{"compound": "Fm-3m CsH(110) on P31c Si3N4(10-10)", "method": "r²SCAN+rVV10", "work of separation [J/m^2]": 2.16, "shortest interatomic distance across the interface [Å]": 1.50, "interface dipole [eV]": -3.05}
{"compound": "Fd-3m SrPd2(111)/P6_3/mmc MoSe2(0001) junction", "method": "r²SCAN+rVV10", "remark": "this method failed a lab check: work of separation", "work of separation [J/m^2]": 1.12}
{"compound": "R-3m Ba3As2O8(01-12)/I-42d CuGaS2(101) junction", "method": "r²SCAN+rVV10", "work of separation [J/m^2]": 0.802, "shortest interatomic distance across the interface [Å]": 1.87, "interface dipole [eV]": -1.67}
{"compound": "P4/mmm FePd(101)/P4_2/mnm TiO2(101) junction", "method": "r²SCAN+rVV10", "remark": "this method failed a lab check: work of separation", "work of separation [J/m^2]": 1.66}
{"compound": "Pnma Pd3B(001)/Pnma NdRhO3(100) junction", "method": "r²SCAN+rVV10", "remark": "this method failed a lab check: work of separation", "work of separation [J/m^2]": 2.47}
{"compound": "R-3m RbHoS2(0001) on Cmcm InPO4(010)", "method": "r²SCAN+rVV10", "work of separation [J/m^2]": 0.527, "shortest interatomic distance across the interface [Å]": 2.83, "interface dipole [eV]": -4.00}
{"compound": "P6_3/mmc Tb(10-10)/P-1 HfZrO4(001) [baddeleyite (001)] junction, fit 2", "method": "r²SCAN+rVV10", "remark": "this method failed a lab check: work of separation", "work of separation [J/m^2]": 2.38}
{"compound": "Fd-3m Ge(100)/Fm-3m Ba2MgWO6(100) junction", "method": "r²SCAN+rVV10", "work of separation [J/m^2]": 1.33, "shortest interatomic distance across the interface [Å]": 1.85, "interface dipole [eV]": 3.02}